First-principles data

Calculations on P substituting for S in RbSO4F (P-1) (25% P) with BLYP yield a net spin magnetisation per cell of 1 Bohr magnetons and a maximum local spin moment of 0.296 Bohr magnetons.
With HISS, we obtain for ordered In0.5Al0.5Se (1 0 0) (P-1) (14.8 Å thick) a CBM depth below vacuum of 3.72 eV.
Calculations on a neutral S monovacancy (site 1 of 3) in ordered Mg0.5Cd0.5S0.75Se0.25 (R3m) (calculated in a cell of 32 atoms) with AK13 yield a calculated widest band gap in the vicinity of the Fermi level of 2.642 eV and a calculated electronic gap between occupied and empty levels of 2.642 eV.
With DFT-r2SCAN, we obtain for BC4NbZr5 (C2/m) a mass per unit volume of 6.502 g/cm3, a mean nearest-neighbour (NN) spacing of 2.294 Å, a cell parameter a of 10.53 Å, a lattice parameter b of 4.690 Å, a lattice parameter c of 6.628 Å and an angle between the a and c axes of the conventional cell of 108.4 degrees.
Calculations on the (111) surface of Ti3Ga (Pm-3m) (13.7 Å film) with DFT-HSE06 yield a calculated Eg of 0.00 eV.
Calculations on Al at the Ni position in CaGa8Ni4 (C2/m) (substitution level 1/8) with MACE-MPA-0 (machine-learned potential) yield a substitution energy of 1.01 eV.
With MACE-MPA-0 (machine-learned potential), we obtain for HfTi3MoIr3 (C2/c) a transverse elastic wave velocity in the polycrystal of 2.325 km/s and a ΘD (elastic) of 310.4 K.
Calculations on LaOSn (1 0 0) (P4/nmm) (6.1 Å thick) with HSEsol yield a DOS near EF (about ±0.2 eV) of 0.130 states/eV per atom.
With DFT (LDA), we obtain for Ru3Ta2 (1 1 0) (I4/mmm) (6.7 Å thick) a DOS near EF (about ±0.2 eV) of 1.221 states/eV per atom.
Calculations on the (100) surface of Pt2Ag (P21/m) (8.1 Å film) with DFT-PBEsol yield an E_vac − EF of 4.95 eV.
With DFT-HSE06, we obtain for monoclinic HO2Tb (0 1 0) (7.3 Å thick) a magnetic moment of 1.50 μB/atom.
Calculations on a neutral interstitial C atom in SiW2 (I4/mcm) (calculated in a cell of 24 atoms) with DFT-HSE06 yield a DOS near EF (about ±0.4 eV) of 0.419 states/eV per atom.
Calculations on Cu at the Co position in AlCoSi (F-43m) (substitution level 1/8) with DFT-HSE06 yield a substitution energy of -0.11 eV.
Calculations on Sn substituting for Si in A15 Mo3Si (Pm-3n) (1 in 8) with DFT-r2SCAN yield a substitution energy of 1.78 eV.
With PET-OMat-S+D3(BJ) (machine-learned potential), we obtain for Ag2Cl3Li (I4/mmm) an average volume per atom of 19.8 Å^3/atom.
Calculations on S at the Ge position in As2GeTe4 (R-3m) (substitution level 1/4) with rVV10 yield a calculated electronic gap between occupied and empty levels of 0.000 eV.
Calculations on a neutral Ca monovacancy in AgAl3Au4Ca2 (P-4m2) (calculated in a cell of 30 atoms) with DFT-HSE06 yield a DOS near EF (about ±0.4 eV) of 0.353 states/eV per atom.
With N12, we obtain for a neutral K monovacancy in Cl6IrK2Na (I4/m) (calculated in a cell of 30 atoms) a calculated widest band gap in the vicinity of the Fermi level of 1.671 eV and a calculated electronic gap between occupied and empty levels of 0.000 eV.
Calculations on Co3Cr (1 0 0) (I4/mmm) (5.2 Å thick) with PBEsol+DMFT yield a largest local d moment surviving at long times in the paramagnet of 2.742 Bohr magnetons and a max. d-shell μ_inst of 3.281 Bohr magnetons.
With r2SCAN+rVV10, we obtain for a neutral I interstitial in NaNiO6I (P312) (27-atom cell, from the pure elements) (remark: doubtful: it includes the strain energy of another functional's geometry) an E_form of 2.69 eV.
Calculations on CNNbTa (P3m1) with DFT (LDA) yield a DOS near EF (about ±0.4 eV) of 0.489 states/eV per atom.
With DFT-HSE06, we obtain for L12 Pd3V (1 1 1) (6.6 Å thick) a calculated Eg of 0.00 eV.
Calculations on the (11-20) surface of Ir2Rh7 (P-31m) (9.3 Å film) with DFT (LDA) (remark: doubtful: it includes the strain energy of another functional's geometry) yield a surface formation energy of 3.21 J/m².
With DFT-PBEsol, we obtain for Ge2Hf2Ti (P4/mbm) an elastic constant C33 of 224.9 GPa, an elastic constant C44 of 120.4 GPa, a Poisson's ratio (Hill) of 0.232, an aggregate compressional wave velocity VP of 5.109 km/s, a transverse elastic wave velocity in the polycrystal of 3.019 km/s and a ΘD (elastic) of 383.3 K.